{"compound": "WO3 in non-crystalline form", "system": "reaction W-O + HCl → W-Cl + H-O of one molecule with one W-O bond, in the final state of the reaction at W in 6-fold O coordination, cleaving a typical 1.93 Å bond to O that linked 2 W at an angle of 109°", "method": "r²SCAN+rVV10", "remark": "a learned potential made the glass; its cells are open ones, with large voids; the attacked bond doesn't fully break", "Bader atomic charge Q of the attacked tungsten centre [e]": 3.01, "AIM charge on the departing oxygen atom [e]": -1.24, "Bader charge on the Cl atom of the molecule [e]": -0.43, "atoms-in-molecules (AIM) net charge of the transferred hydrogen [e]": 0.71}